Formula & Symmetry & Method & Remark & Result \\
\hline
K₂Co(H₂P₂O₇)₂·2H₂O & P1̄, #2 & hybrid DFT (HSE06) & - & calculated minimum direct energy gap 5.14 eV \\
AuAgCu₂ & P4/mmm, #123 & DFT (r2SCAN) & - & interband ε_2 at 3 eV 7.7; interband ε_2 at 5 eV 5.0 \\
InCsP₂Se₇ & C2, #5 & r2SCAN+rVV10 & - & DOS effective mass m_d* of the conduction band 2.0 m0; conduction band effective density of states N_c at 300 K 7.3e+19 per cm³; energy of the next conduction band above the lowest one 0.28 eV; effective hole mass 1.1 m0; DOS effective mass m*_DOS (holes) 2.7 m0; valence-band effective DOS at 300 K 1.1e+20 per cm³ \\
NiPdAuIn & Pmmm & DFT (r2SCAN) & - & elastic modulus c11 208 GPa; elastic modulus c12 136 GPa; elastic modulus c13 137 GPa; elastic modulus c22 221 GPa; elastic modulus c23 117 GPa; elastic modulus c33 222 GPa \\
RaF₂ & Fm3̄m, #225 & r2SCAN + SOC & - & VB spin splitting 0.00 meV; coefficient α of the SOC-induced valence-band spin splitting 0.00 eV Å; spin splitting of the conduction band 0.00 meV; CB spin-splitting coefficient α 0.00 eV Å \\
Al₂Mg₂La & I4/mmm, #139 & DFT (r2SCAN) & metallic, and in good metals electrons carry most of the heat & B/G 1.35; longitudinal sound velocity 5.72 km/s; transverse sound velocity 3.49 km/s; average sound velocity 3.86 km/s; Debye temp. 397 K; κ_min 0.84 W/(m K) \\
Pt₆La₂GeB & I4mm, #107 & DFT (r2SCAN) & - & G-modulus 50.7 GPa; Young modulus 137 GPa; Poisson's ratio (μ) 0.35; crystal density 13.9 g/cm3; bulk modulus under hydrostatic loading 153 GPa; universal elastic anisotropy (A_U) 0.03 \\
Sc₆CSe₅ & C2/m, #12 & DFT (r2SCAN) & - & maximum ρλ over the transport axes 20.4 ×10⁻¹⁶ Ω m² \\
AuPd₃B & Amm2, #38 & DFT (r2SCAN) & - & elastic modulus c11 188 GPa; elastic modulus c12 141 GPa; elastic modulus c13 166 GPa; elastic modulus c22 224 GPa; elastic modulus c23 150 GPa; elastic modulus c33 193 GPa \\
Ti₂Zr₃Si₃ & P6₃/mcm, #193 & DFT (r2SCAN) & - & elastic modulus c11 295 GPa; elastic modulus c12 108 GPa; elastic modulus c13 41.5 GPa; elastic modulus c33 285 GPa; elastic modulus c44 85.6 GPa \\
CeUO5 & C2/c & DFT (r2SCAN) & - & average partial charge on cerium by Bader partitioning 2.45 e; average partial charge on uranium by Bader partitioning 3.03 e; average partial charge on oxygen by Bader partitioning -1.10 e \\
Ba₂NiO₆H₆ & P2₁/c, #14 & r2SCAN+U & - & elastic modulus c46 3.3 GPa \\
CaSn₃O₁₃P₃ & P2₁/m, #11 & DFT (r2SCAN) & - & ħω_p 1.10 eV; Fermi velocity v_F (rms) 3.87 ×10⁵ m/s; bulk resistivity × electron mean free path 164 ×10⁻¹⁶ Ω m²; ω_p,min 0.12 eV; maximum Drude plasma frequency 1.89 eV; resistivity–mean free path product along the best axis 57.0 ×10⁻¹⁶ Ω m² \\
Zn₂Eu₂P₃ & C2/m, #12 & DFT (r2SCAN) & - & net magnetization 1.12 T; spin polarization at the Fermi level 62 % \\
Ga₅Re & Cmce, #64 & DFT (r2SCAN) & - & ħω_p 2.34 eV; Fermi velocity v_F (rms) 4.17 ×10⁵ m/s; bulk resistivity × electron mean free path 42.3 ×10⁻¹⁶ Ω m²; ω_p,min 1.45 eV; maximum Drude plasma frequency 2.94 eV; resistivity–mean free path product along the best axis 30.4 ×10⁻¹⁶ Ω m² \\
PuRhInO₆ & P3̄1c, #163 & DFT (r2SCAN) & - & hole effective mass in the ab plane 3.9 m0 \\
SrCu4P3 & P4/mmm & DFT (r2SCAN) & - & heat of formation -0.5 eV atom⁻¹ \\
Tl2UGeS4 & P2/m & r2SCAN+rVV10 shifted to the HSE06 gap & - & long-wavelength refractive index 2.91; electronic dielectric constant 8.45; RI at 589 nm 3.26; long-wavelength birefringence 0.110; refractive-index anisotropy at 589 nm 0.304; photon energy at which the direct absorption coefficient reaches 1 μm⁻¹ 2.26 eV \\
Na2TiSnCl8 & P2/m & r2SCAN+rVV10 & - & electron effective mass along b 0.30 m0 \\
ZnRh₂Sr₃ & R3̄c, #167 & DFT (r2SCAN) & - & Sr-site V_zz 5.74 ×10²¹ V/m²; EFG asymmetry (Sr) 0.18; magnitude of the Sr quadrupole coupling constant 42.4 MHz; frequency of the uppermost Sr NQR line 7.04 MHz; Rh-site V_zz -4.68 ×10²¹ V/m²; EFG asymmetry (Rh) 0.00 \\
Ca2Ir4Ge3Si & P-4m2 & DFT (r2SCAN) & - & Ca-site V_zz 0.67 ×10²¹ V/m²; EFG asymmetry (Ca) 0.29; magnitude of the Ca quadrupole coupling constant 0.660 MHz; frequency of the uppermost Ca NQR line 0.140 MHz; Si-site V_zz -2.04 ×10²¹ V/m²; EFG asymmetry (Si) 0.00 \\
FeAuO & Cm & DFT (r2SCAN) & - & compression modulus 58 GPa \\
Co2Ni7 & P-31m & DFT (r2SCAN) & - & perceptual lightness L* 85; CIELAB a* 1; CIE b* -1; C* 2 \\
C₁₄H₉BrO₃S & P2₁, #4 & r2SCAN+rVV10 & - & calculated minimum direct energy gap 2.11 eV \\